Calculated properties

monoclinic Hg$_2$AuGaO$_4$ [P2/m]
functional: r²SCAN
current spin polarization (I$_{maj}$ − I$_{min}$)/(I$_{maj}$ + I$_{min}$): 0.0 %

orthorhombic YNiSi [Pnma]
functional: r²SCAN
current spin polarization (I$_{maj}$ − I$_{min}$)/(I$_{maj}$ + I$_{min}$): 0.0 %